1. VTi$_{3}$O$_{8}$ [C222]: PBE V/N 11.5 Å³/atom
2. LaMnPS [P4/nmm]: r²SCAN+rVV10 net magnetization 0.47 Bohr magnetons per atom